We ran B3LYP on LiSbS2 [P-3m1] and found that its computed lowest direct band-gap energy E_dir is 2.220 eV.
When ordered BaZr0.5Hf0.5O3 [P4/mmm] (lattice parameters set to Ba2ZrTiO6 values) is calculated with optB88-vdW, the computed lowest direct band-gap energy E_dir is 3.486 eV.